We ran GFN1-xTB (tight binding) on Ge3Si in C2/m (+1.6% biaxial strain in the (100) plane) and found that its wavenumber of the lowest-lying optical phonon at the Brillouin zone centre (negative if imaginary) is 72.65 cm⁻¹.

When Mg2SbBr in R3m is calculated with PBE+D3(BJ), the wavenumber of the lowest-lying optical phonon at the Brillouin zone centre (negative if imaginary) is 38.43 cm⁻¹.